According to DFT-LDA, a neutral Ge vacancy in Zr4InGe [P4/mcc] (24-atom cell) has an electronic density of states near the Fermi level (within about 0.4 eV) of 0.999 states/eV per atom.
According to HISS, a (110) film of Mn4FePtNi4 (about 9 Å thick (on the ordered crystal's own axes)) has a calculated band gap of 0.0 eV.
According to AM05, a Lu-on-Y substitution in Mg3La4Y [P4/mmm] (1 in 4) has an electronic density of states near the Fermi level (within about 0.4 eV) of 1.201 states/eV per atom.
According to HSE06 hybrid DFT, the beryllium diphosphide(001) surface [C2/c] (7.5 Å film) has an E_surf of 1.5 J/m².
At the r²SCAN+D3(BJ) level, Cd8AlZn15S24 [P3m1] (remark: doubtful: the moment doesn't fit the electron count, so bands are partly filled on this k-mesh) shows a max. atomic spin moment m_s of 0.026 μ_B.
At the SOGGA level, a Re-on-Mn substitution in V2MoMn [P4/mmm] (1 in 8) (remark: doubtful: it includes the strain energy of another functional's geometry) shows a substitution energy of -0.3 eV.
At the PBEsol+DMFT level, a Sb-on-Ge substitution in MnGe2 [I4/mcm] (1 in 16) shows a largest lasting magnetic moment of any d shell in the paramagnetic regime of 1.222 μ_B and a max. instantaneous d moment of 2.230 μ_B.
According to r²SCAN+rVV10, a Zr-on-Cd substitution in Cu2CdSiS4 [Pmn2_1] (1 in 4) has a substitution energy of 0.2 eV.
According to r2SCAN meta-GGA, Bi substituting for Pb (8-fold site) in Th5Pb4 [P63/mcm] (1 in 16) has an electronic density of states near the Fermi level (within about 0.4 eV) of 0.759 states/eV per atom.
According to DFT (PBEsol), NiCu3Ru5 [Imm2] has an E_form of 0.2 eV/atom.
According to r2SCAN meta-GGA, the distrontium silicate(001) surface [Fddd] (9.7 Å film) has an IP of 6.0 eV.
At the r²SCAN+rVV10 level, the (110) surface of Sc3Ru2Co [P4/mmm] (8.9 Å film) shows a WF of 4.1 eV.
At the DFT (PBEsol) level, a neutral Pd vacancy (4-fold site) in SrPd2GaSn [P4/nmm] (30-atom cell, from the pure elements) shows a ΔE_f of 1.1 eV.
According to r²SCAN+rVV10, ScCu4P2 [R-3m] has a V/N of 13 Å^3/atom.
According to rVV10, Zr4SnSe5Te5 [P3m1] has an electronic density of states near the Fermi level (within about 0.4 eV) of 0.336 states/eV per atom.
According to r2SCAN meta-GGA, neutral Fe on the Ni site in FePtPdNi [I-4m2] (32-atom cell) has a mean outward relaxation of the nearest neighbours around the defect of 0.016 Å and a largest host-atom relaxation distance of 0.037 Å.
According to r2SCAN meta-GGA, the HfTi2Sb(001) surface [Cmcm] (3.9 Å film) has an E_surf of 1.8 J/m².
At the r²SCAN+D3(BJ)-ATM level, a neutral O vacancy (site 1 of 3) in lanthanum indium oxide [P2_1/m] (30-atom cell, from the pure elements) (remark: doubtful: it includes the strain energy of another functional's geometry) shows a ΔE_f of 4.0 eV.
At the DFT (PBEsol) level, the Mn2ZnC(11-20) surface [R-3m] (5.6 Å film) shows an electronic density of states near the Fermi level (within about 0.2 eV) of 0.559 states/eV per atom, an electron spin polarization in an energy window around E_F of -27.32 % and a max. atomic spin moment m_s of 2.398 μ_B.
At the HSE06 hybrid DFT level, the (110) surface of Zr4AuAg [P4/mmm] (6.9 Å film) shows a calculated band gap of 0.0 eV.
According to BEEF-vdW, NiC2N2SeS [Cm] has a net magnetic moment μ of 0.3 Bohr magnetons per atom.
At the r2SCAN meta-GGA level, Zr3Fe [Cmcm] shows an electronic density of states near the Fermi level (within about 0.4 eV) of 1.178 states/eV per atom.
According to DFT-LDA, Be substituting for Al in delafossite CuAlO2 [R-3m] (1 in 7) has a calculated largest energy gap near the Fermi level of 2.197 eV and a calculated HOMO-LUMO energy gap ΔE_HL of 0.000 eV.
According to MACE-MPA-0 (machine-learned potential), Ca2MgTl4Al2 [C2/m] has a shear modulus (VRH average) of 11.11 GPa, a Young's modulus (Voigt–Reuss–Hill average) of 29.96 GPa, a max. Γ phonon freq. (computed cell) of 197.9 cm⁻¹, a Poisson's ratio (Hill) of 0.348, a v_L (polycrystal) of 2.639 km s⁻¹ and a transverse acoustic velocity v_T in polycrystalline form of 1.275 km s⁻¹.